Computed values

| formula | space group | functional | elastic constant C44 [GPa] | Poisson's ratio (Hill average) | longitudinal speed of sound in a polycrystal [km/s] | transverse speed of sound in a polycrystal [km/s] | elastic Debye temperature [K] |
|---|---|---|---|---|---|---|---|
| BaSrPt2Ga2 | P-3m1 | MACE-MPA-0 (machine-learned potential) | 21.20 | 0.367 | 3.020 | 1.384 | 156.3 |